AgO [P4₂/mmc, No. 131], B_O center, under -0.8% of biaxial strain in the (001) plane, 5% B by PBEsol -> length of lattice vector a 3.201 Å, length of lattice vector c 5.529 Å, average distance from the dopant site to its 4 nearest neighbors 2.085 Å, volumetric strain based on volume per atom 0.081 %
fcc Al(311) surface, 10.9 Å film by r2SCAN+D3(BJ) (remark: doubtful: it includes the strain energy of another functional's geometry) -> γ_surf 1.36 J m-2 [measured: Al (Fm-3m): mean surface energy 1.1 J/m² (300 K, approximate)]